Simulation summary

| compound | system | method | remark | As 3d binding energy shift with respect to the pristine bulk [eV] | initial-state contribution to the As 3d core-level shift relative to the perfect crystal [eV] | screening contribution to the As 3d binding-energy shift with respect to the pristine crystal [eV] |
|---|---|---|---|---|---|---|
| ZB GaAs | O_{i} defect, charge 0, atom: As with 1 O at 1.76 Å and 3 Ga at 2.43 to 2.45 Å, 1.8 Å from the defect | r²SCAN ΔSCF | such values missed their lab check; one k-point can split like atoms by about 0.3 eV; r2SCAN's shift here is within 25% of that measured for like bonds | 0.61 | 0.48 | 0.13 |